Computed values

[DFT (r2SCAN)] monoclinic Cr2Co3H6 [C2/m, #12]: bulk elastic modulus = 108 GPa